According to PBE, YScTa2O8 (space group P1) (remark: doubtful) has a direction-averaged hole mass m$_h$ (harmonic mean) of 3.760 m₀.
At the PET-OMat-S (machine-learned potential) level, CoFe$_2$Ni (space group Cmcm, #63) shows a wavenumber of the lowest-lying optical phonon at the Brillouin zone centre (negative if imaginary) of 94.94 1/cm.
According to PBEsol, the (110) surface plane of aluminium nitride (AlN) (space group F$\bar{4}$3m, #216) (film 9.3 angstroms in thickness) has a surface energy σ of 2.43 J m-2.
According to PBE, Al$_3$C$_4$O$_4$V$_3$ (space group Pm, #6) has an average DOS within approximately ±0.4 eV of the Fermi level of 0.307 states/eV per atom, a spin polarisation of the electronic states near the Fermi level of 58.38 % and a largest on-site spin moment of 0.927 Bohr magnetons.
According to PBE+D3, Ge$_\text{P}$ (site 5 of 5) in AsIn$_6$P$_5$ (space group P3m1, #156) (1-in-15 replacement) has a theoretical HOMO-LUMO gap of 0.000 eV.
According to r2SCAN, C$_3$Si (space group P3m1, #156) has a theoretical largest energy gap near the Fermi level of 1.640 eV and a theoretical HOMO-LUMO gap of 1.640 eV.
According to PW91, P substituting for Ge in Si7Ge (space group P-43m) (1 in 4) has a substitution energy of 0.19 eV.
According to PBE, rhombohedral perovskite lanthanum gallium oxide has a mass per unit volume of 6.996 g/cc, an average distance from each atom to its closest neighbor of 2.087 Å, a lattice constant a of 5.599 Å, a c of 13.46 Å and an avg. distance from Ga to its 6 NNs of 2.005 Å. As measured, LaGaO3 (R-3c) has a = 5.543, c = 13.437 Å (trigonal). As measured, LaGaO3 (perovskite, Pnma) has a density of 7.208 g/cm³ (from unit-cell volume).
According to PBEsol, InN$_3$ScY (space group I4mm, #107) (remark: doubtful) has a low-frequency dielectric constant of 80.0.
According to mBJ, KLiO$_6$Ta$_2$ (space group R3, #146) has a direction-averaged hole mass m$_h$ (harmonic mean) of 1.880 m₀.
At the PBEsol level, the (11-20) surface of HgCd2ZnO4 (space group P3m1) (6.9 Å film) shows a surface energy σ of 0.54 J m-2.
At the PBEsol level, wurtzite aluminum monophosphide (space group P6$_3$mc, #186) shows an E$_{form}$ of -0.58 eV per atom. In experiments on AlP (zinc blende, F-43m), the formation enthalpy is -167 kJ/mol (298 K).